Calculated properties

Task: estimate the r²SCAN result for α-bismuth orthotantalate.
Answer: high-frequency dielectric constant ε∞ (r2SCAN) 5.28

Task: estimate the r²SCAN result for Ga2MgN4Si (space group No. 121).
Answer: high-frequency dielectric constant ε∞ (r2SCAN) 4.79

Task: estimate the r²SCAN result for zinc telluride (ZnTe) (space group No. 216).
Answer: high-frequency dielectric constant ε∞ (r2SCAN) 7.82
In the lab, it shows an electronic permittivity of 7.28 (sphalerite).

Q: What does r²SCAN give for Cd2Si2AsP3 (space group C2)?
A: The high-frequency dielectric constant ε∞ (r2SCAN) is 9.98.

Q: What does r²SCAN give for Rb3SbSe4 (space group No. 62)?
A: The high-frequency dielectric constant ε∞ (r2SCAN) is 4.22.

Q: What does r²SCAN give for chalcopyrite CuBSe2 (space group I-42d)?
A: The high-frequency dielectric constant ε∞ (r2SCAN) is 8.83.

Q: What does r²SCAN give for AsInTe3 (space group No. 160)?
A: The high-frequency dielectric constant ε∞ (r2SCAN) is 15.56.

Task: estimate the r²SCAN result for AuPSi (space group No. 160).
Answer: high-frequency dielectric constant ε∞ (r2SCAN) 12.47

Q: What does r²SCAN give for fluorapatite (pentacalcium fluoride triphosphate)?
A: The high-frequency dielectric constant ε∞ (r2SCAN) is 2.76.
In experiments on it, the electronic permittivity is 2.66 (apatite, in the basal plane).

Task: estimate the r²SCAN result for Al2AsSb (space group No. 115).
Answer: high-frequency dielectric constant ε∞ (r2SCAN) 9.36

Task: estimate the r²SCAN result for AsCdPSi (space group No. 24).
Answer: high-frequency dielectric constant ε∞ (r2SCAN) 10.37

Task: estimate the r²SCAN result for the cadmium zinc sulfide Cd3ZnS4 (space group No. 215).
Answer: high-frequency dielectric constant ε∞ (r2SCAN) 5.50